clean MgO(100), Si atom (bonded to 2 N and 2 C) of intact adsorbed SiMe2(NMe2)2, at a coverage of 0.71/nm² / PBEsol ΔSCF on r²SCAN+rVV10 geometries (remark: not checked against measurements) / Si 2p3/2 binding energy shift with respect to Si bound to 2 N and 2 C in gas-phase bis(dimethylamino)dimethylsilane 0.27 eV
reaction 9 Cu(P(CH3)3)Cp(g) + 13 [Al(CH3)2Cl]2(g) → Cu9Al4(s) + 9 AlCp(g) + 13 Al(CH3)Cl2(g) + 9 P(CH3)3(g) + 39 CH3(g) / CCSD(T) with measured sublimation enthalpies and rev-vdW-DF2's formation energy of the solid / ΔH_298K for the reaction 91.43 eV
Al atom replacing Si at the coincident-lattice interface between tetragonal MoSi₂(110) and the O-terminated (0001) face of α-quartz SiO₂, substituting for Si 0.4 Å from the interface plane, towards the SiO2, one solute atom per 1.59 nm², matched at 9:7 surface cells, rotated by 19°, SiO2 strained by 4.4% and 4% / DFT-r2SCAN (remark: not checked against measurements; an idealized interface, with no sites tried inside the SiO2; the partner has distorted) / segregation energy relative to a substitutional site in bulk MoSi₂ (negative = favorable segregation) -0.88 eV
indium zinc oxide (amorphous, 5 In per 1 Zn), O atom (bonded to 4 In; 2.97 Å from the defect) at an O vacancy holding one H (charge -1; as H on metal; the missing O was bonded to 3 In; nearest metals In at 1.7 Å, In at 1.9 Å, In at 2.3 Å, Zn at 3.0 Å and In at 3.8 Å) / LAK on r²SCAN geometries (remark: such values missed their lab check; a learned potential made the glass; it may ionize in a larger cell; metals trap two of the electrons, and in HSE06 such forms are almost never as stable as charge +1) / C_Q(¹⁷O) 2.26 MHz